{"formula": "Al(C2H5)Cp adsorbed on Al/Ru-terminated RuAl(110)", "xc": "rev-vdW-DF2", "remark": "an adsorbate's ring lies on the surface, and has nearly left its metal; some starts fell apart, so it may be short-lived", "d_min(Al–Ru), adsorbate Al to surface Ru [angstrom]": 2.52, "minimum Al-Al bond length between adsorbate and surface [angstrom]": 2.61, "d_min(C–Ru), adsorbate C to surface Ru [angstrom]": 2.23, "d_min(C–Al), adsorbate C to surface Al [angstrom]": 2.29, "longest intra-adsorbate Al-C bond length [angstrom]": 2.21, "longest C-C bond length in the adsorbate [angstrom]": 1.53}